Computed values

Q: What does r²SCAN+rVV10 give for SrRuB (P4/nmm)?
A: The bulk modulus is 44 GPa.

Task: estimate the r2SCAN result for Cu2ScO4 (C2/c).
Answer: bulk modulus 186 GPa

Q: What does r2SCAN give for CaMg4Cu2 (P42/mnm)?
A: The bulk modulus is 48 GPa.

Task: estimate the r2SCAN result for In₂SiSe (I-42d, tetragonal).
Answer: bulk modulus 51 GPa

Q: What does r2SCAN give for TmPdSn (Pnma, orthorhombic)?
A: The bulk modulus is 106 GPa.

Task: estimate the PBEsol result for La₂NiSb₂ (P6₃/mmc, hexagonal).
Answer: bulk modulus 76 GPa

Q: What does r2SCAN give for HgCd₂Te₃ (P3m1, trigonal)?
A: The bulk modulus is 40 GPa.

Task: estimate the r2SCAN result for TbNb₂Al₄ (I4/mmm, tetragonal).
Answer: bulk modulus 120 GPa